LDA gives InHS (space group P-1) a cell volume per atom of 20.1 Å3/atom.

LDA gives ZrPb (space group Cmcm) a cell volume per atom of 23.7 Å3/atom.

LDA (VWN) gives Hf2Mo intermetallic (space group I4/mmm) a DOS within ~0.2 eV of EF of 1.441 states/eV per atom and an average Fermi velocity of 3.189 10⁵ m/s.

r2SCAN predicts that MgZr2In intermetallic (space group Fm-3m) has a cell volume per atom of 21.8 Å3/atom.

r2SCAN predicts that YAgAs (space group P-6m2) has a DOS within ~0.2 eV of EF of 0.517 states/eV per atom, an average Fermi velocity of 4.581 10⁵ m/s, a direction-averaged Drude plasma frequency of 3.874 eV, an ωp (basal plane) of 3.945 eV, a bare c-axis plasma frequency ωp,c of 3.727 eV and a ρ × λ (directional average) of 16.09 10⁻¹⁶ Ω m².

HSE06 gives Nb2AlN (space group P63/mmc) a calculated band gap of 0.00 eV.

HSE06+BSE gives hafnium zirconium titanium oxide (HfZr2TiO8) (space group Pm) a lowest direct exciton binding energy of 1.350 eV, an energy of the lowest optically active exciton of 3.923 eV and a refractive index at 589 nm including excitonic effects of 1.915.

WC gives V2Sn intermetallic (space group I4/mmm) (-1% biaxial strain in the (100) plane) a calculated band gap of 0.00 eV.

MACE-MPA-0+D3(BJ) (machine-learned potential) gives AsBi3P2 (space group Cm) a ΔEf of 0.10 eV/atom.

rVV10 predicts that Cr3PtN (space group Pm-3m) (remark: not the ground state; doubtful) has a cell volume per atom of 11.6 Å3/atom.

r2SCAN predicts that titanium selenide (Ti2Se) (space group P63/mmc) has a crystal density of 5.513 g/cm3, a mean nearest-neighbour (NN) spacing of 2.592 angstrom, an a-axis length of 3.284 angstrom, a cell parameter along the c axis of 11.27 angstrom and a mean bond length between the Ti site and its 6 nearest neighbours of 2.710 angstrom.

LDA predicts that CaSn2S3 (space group I4/mmm) has a cell volume per atom of 22.7 Å3/atom.

HSE06+D3(BJ) predicts that IO2F (space group Cc) (+3% biaxial strain in the (010) plane, other dimensions held) (remark: doubtful: it relaxed to a cell whose proportions differ from the given one's by over 8%; without LO-TO splitting) has an ω_max(Γ) of 923 1/cm.

PBEsol+SOC gives barium iron bismuth oxide (Ba3FeBi2O9) (space group P-3m1) (at 6 GPa) a DOS within ~0.4 eV of EF of 0.157 states/eV per atom, a maximum local spin moment of 3.494 Bohr magnetons and a maximum on-site orbital magnetic moment (absolute value) of 0.038 Bohr magnetons.

HSE06 gives RbLiZnO2 (space group C2/m) a calculated band gap of 3.86 eV.

rVV10 predicts that Sn3S2Se4 (space group Cm) (+0.5% biaxial strain in the (001) plane) has a cell volume per atom of 26.0 Å3/atom.